* (101) titanium tritelluride surface (space group P21/m, #11): r2SCAN+rVV10 surface formation energy 0.3 J m⁻²